Simulation summary

W5MoN6 [Pmm2], neutral W vacancy (site 3 of 3), 24-atom cell, from the pure elements by LAK (remark: doubtful: it includes the strain energy of another functional's geometry) -> defect formation enthalpy ΔH_f -2.45 eV
(10-10)-oriented tungsten mononitride surface [P63mc], 7.6 Å film by rev-vdW-DF2 -> density of states within about 0.4 eV of the Fermi energy 0.589 states/eV per atom
YAlN2 [R-3m], (11-20) surface, 9.6 Å film by DFT (LDA) -> ionization energy 3.57 eV
MgHg3S3O [P3m1] by DFT-PBEsol -> volume 22.3 A^3/atom
(10-10)-oriented MnFeTe2 surface [P-3m1], 7.0 Å film by AM05 -> density of states within about 0.2 eV of the Fermi energy 0.928 states/eV per atom, spin polarization around the Fermi energy -30.64 %, largest on-site spin moment 3.496 Bohr magnetons
(10-10)-oriented ReRu surface [R-3m], 6.3 Å film by vdW-DF-C09 -> vacuum work function 4.50 eV
Si5C3Ge2 [C2] by LAK -> calculated electronic band gap 1.02 eV
Cd3ZnSe4 [P3m1], (11-20) surface, 10.5 Å film by PET-MAD-S 1.6 (machine-learned potential) -> surface energy 0.30 J/m²